First-principles data

| formula | space group | theory | result |
|---|---|---|---|
| O5Si2Sr | Cmce, orthorhombic | r2SCAN | rms displacement along one axis at 0 K (Sr) 0.040 Å; rms displacement along one axis at 0 K (Si) 0.039 Å; rms displacement along one axis at 0 K (O) 0.050 Å |
| perovskite calcium tin oxide | - | r2SCAN | rms displacement along one axis at 0 K (Ca) 0.048 Å; rms displacement along one axis at 0 K (Sn) 0.029 Å; rms displacement along one axis at 0 K (O) 0.057 Å |
| LaScTe3 | Pnma, orthorhombic | r²SCAN+rVV10 | rms displacement along one axis at 0 K (La) 0.041 Å; rms displacement along one axis at 0 K (Sc) 0.049 Å; rms displacement along one axis at 0 K (Te) 0.041 Å |
| C3Hf2Nb | P-3m1, trigonal | r2SCAN | rms displacement along one axis at 0 K (Hf) 0.026 Å; rms displacement along one axis at 0 K (Nb) 0.032 Å; rms displacement along one axis at 0 K (C) 0.051 Å |
| Ga2O9Y4 | P21/c, monoclinic | r2SCAN | rms displacement along one axis at 0 K (Y) 0.036 Å; rms displacement along one axis at 0 K (Ga) 0.036 Å; rms displacement along one axis at 0 K (O) 0.057 Å |
| InMgMnO4 | P4122, tetragonal | r²SCAN+U | rms displacement along one axis at 0 K (Mg) 0.050 Å; rms displacement along one axis at 0 K (Mn) 0.038 Å; rms displacement along one axis at 0 K (In) 0.033 Å; rms displacement along one axis at 0 K (O) 0.054 Å |
| V3Co20B6 | Fm-3m | r2SCAN | rms displacement along one axis at 0 K (V) 0.043 Å; rms displacement along one axis at 0 K (Co) 0.037 Å; rms displacement along one axis at 0 K (B) 0.057 Å |
| FeNbTe3 | P21/m | r²SCAN+rVV10 | rms displacement along one axis at 0 K (Fe) 0.045 Å; rms displacement along one axis at 0 K (Nb) 0.038 Å; rms displacement along one axis at 0 K (Te) 0.038 Å |
| Dy2NiMnO6 | P21/c | r²SCAN+U | rms displacement along one axis at 0 K (Dy) 0.030 Å; rms displacement along one axis at 0 K (Ni) 0.037 Å; rms displacement along one axis at 0 K (Mn) 0.033 Å; rms displacement along one axis at 0 K (O) 0.053 Å |
| CaPtSi3 | I4mm | r2SCAN | rms displacement along one axis at 0 K (Ca) 0.052 Å; rms displacement along one axis at 0 K (Pt) 0.030 Å; rms displacement along one axis at 0 K (Si) 0.052 Å |
| potassium μ-oxo-bis(pentachlororuthenate(IV)) | I4/mmm, tetragonal | r²SCAN+rVV10 | rms displacement along one axis at 0 K (K) 0.070 Å; rms displacement along one axis at 0 K (Ru) 0.038 Å; rms displacement along one axis at 0 K (O) 0.053 Å; rms displacement along one axis at 0 K (Cl) 0.062 Å |
| Ba2InTe5Y | Cmc21, orthorhombic | r²SCAN+rVV10 | rms displacement along one axis at 0 K (Ba) 0.043 Å; rms displacement along one axis at 0 K (Y) 0.043 Å; rms displacement along one axis at 0 K (In) 0.044 Å; rms displacement along one axis at 0 K (Te) 0.042 Å |